Computed values

According to B3LYP-D4/C-PCM with no outer waters, aqueous [Hg(NH3)(OH)(H2O)2]⁺ (distorted seesaw, singlet) has a Hg–N(NH3) distance of 2.101 Å, a Hg–O distance to the hydroxido ligand of 2.011 Å, a shortest Hg–O(aqua) bond length of 2.744 Å and a length of the longest mercury–water bond of 2.751 Å.